Within GGA-PBEsol, Mg_4 on clean Ge(100)-p(2×2) with buckled dimers (lowest form found, unreacted with the surface) (remark: the same calculation in r2SCAN+rVV10 missed its lab check; may include a change of the surface itself; an atom lies within the surface; the flat form isn't level) is found to have an E_detach (one atom to an isolated adatom) of 0.22 eV.

a 3-atom W cluster on TiN(111), with a full layer of NH in the places of the next N (lowest form found, unreacted with the surface) was studied in GGA-PBEsol (remark: the same calculation in r2SCAN+rVV10 missed its lab check; rests on an intact structure that is metastable against reacting with the surface; an idealized termination), where its E_detach (one atom to an isolated adatom) equals 0.82 eV.